First-principles data

* Mg4Ag5In (space group #123): r²SCAN resistivity times mean free path along worst axis 14.4 ×10⁻¹⁶ Ω m²
* LaAgGa6 (space group #123): r²SCAN resistivity times mean free path along worst axis 33.6 ×10⁻¹⁶ Ω m²